When Sn$_4$Ca$_5$ (space group C2/m) is calculated with DFT-r2SCAN, the calculated band gap is 0.00 eV.

We ran DFT-HSE06 on FeBaRb$_2$O$_4$ (space group I$\bar{4}$) and found that its calculated band gap is 2.90 eV.

We ran DFT-r2SCAN on Al$_{10}$Rh$_2$Y (space group Cmcm) and found that its calculated band gap is 0.00 eV.

We ran DFT-HSE06 on Ba$_2$SiS$_4$ (space group P2$_1$/m) and found that its calculated band gap is 4.12 eV.

When BaTa2O6 (space group P4/mmm) is calculated with DFT-HSE06, the calculated band gap is 3.66 eV. As measured, BaTa2O6 (orthorhombic) has a band gap of 4.1 eV.

When RbLiPbCl6 (space group P312) is calculated with r2SCAN+rVV10, the calculated band gap is 2.10 eV.

We ran DFT-HSE06 on Cr$_4$AlCoS$_8$ (space group F$\bar{4}$3m) and found that its calculated band gap is 1.28 eV.

We ran DFT-HSE06 on Ca3CrN3 (space group Cmcm) and found that its calculated band gap is 1.64 eV.

We ran DFT-HSE06 on C$_{13}$H$_{14}$O$_7$ (space group C2/c) and found that its calculated band gap is 3.39 eV.

We ran DFT-HSE06 on YbO$_3$H$_3$ (space group R$\bar{3}$) and found that its calculated band gap is 5.22 eV.

We ran DFT-HSE06 on Np$_2$LiNa$_3$Se$_6$ (space group C2/m) and found that its calculated band gap is 2.21 eV.

We ran DFT-HSE06 on AuBaSeF (space group Cmme) and found that its calculated band gap is 2.39 eV.